{"formula": "zinc-blende ZnS", "sg": "F-43m", "case": "S on Zn's site, charge 0, atom: S with 3 S at 2.23 to 2.57 Å, part of the defect", "xc": "r2SCAN ΔSCF", "remark": "such values missed their lab check, which had only other elements", "S 2p XPS chemical shift relative to the defect-free host [eV]": 1.11, "S 2p initial-state CLS vs. defect-free bulk [eV]": 1.41, "core-hole screening component of the sulfur 2p XPS chemical shift vs. the defect-free crystal [eV]": -0.30}